DFT results

ZB InP, Cd_{In}-Si_{In} associate, charge 0; r2SCAN (remark: such values missed their lab check, which had only other elements; one k-point can split like atoms by about 0.3 eV); P 2p binding energy shift relative to defect-free bulk in the initial-state approximation (single atom 1.3 Å from the defect centre) 0.14 eV; initial-state P 2p BE shift vs. the perfect crystal (avg. of 2 atoms, 3.1 Å from defect center) 0.43 eV; initial-state P 2p BE shift vs. the perfect crystal (avg. of 2 atoms, 3.3 Å from defect center) -0.33 eV; initial-state In 3d BE shift vs. the perfect crystal (avg. of 2 atoms, 3.5 Å from defect center) 0.09 eV; initial-state In 3d BE shift vs. the perfect crystal (avg. of 2 atoms, 3.6 Å from defect center) 0.06 eV; P 2p binding energy shift relative to defect-free bulk in the initial-state approximation (single atom 4.2 Å from the defect centre) 0.45 eV
zincblende GaP (F-43m), Zn_{Ga}-H_{i} associate, charge 0; r2SCAN (remark: such values missed their lab check, which had only other elements; one k-point can split like atoms by about 0.3 eV); P 2p binding energy shift relative to defect-free bulk in the initial-state approximation (single atom 2.4 Å from the defect centre) 0.45 eV; initial-state P 2p BE shift vs. the perfect crystal (avg. of 3 atoms, 2.6 Å from defect center) -0.24 eV; initial-state Ga 2p BE shift vs. the perfect crystal (avg. of 3 atoms, 3.7 Å from defect center) 0.06 eV; initial-state Ga 2p BE shift vs. the perfect crystal (avg. of 4 atoms, 3.9 Å from defect center) -0.04 eV; initial-state Ga 2p BE shift vs. the perfect crystal (avg. of 3 atoms, 4.2 Å from defect center) -0.07 eV